{"compound": "trigonal Ti3SO5", "space_group": "P31m", "method": "r2SCAN+D3(BJ)", "remark": "doubtful: the cell and its end members may not have kept one structure", "excess enthalpy over a mechanical mixture of P-3m1 TiS2 and P-3m1 TiO2 [meV per atom]": 17.83}